Crystal & Case & Functional & Remark & Core-level Ru 3d5/2 binding energy (from the Fermi level, calibrated to one measured line) [eV] & Core-level Ru 3d5/2 binding-energy shift (relative to the substrate's own line) [eV] \\
\hline
Ru(0001)-(1×1)-H with H in all fcc hollows & surface Ru atom (bonded to 3 H and 9 Ru, and to Si of the adsorbate; 0.3 Å above the adsorbate-free surface's top heavy atom; one of 2 alike) beside reacted SiH2(NEt2)2 (turned into C8H23N2Si (with H from the slab, on Ru)), coverage 0.63 per nm² & RPBE ΔSCF on r²SCAN+rVV10 geometries & its lab check passed, but had no case like this; other products may be lower & 279.98 & -0.02 \\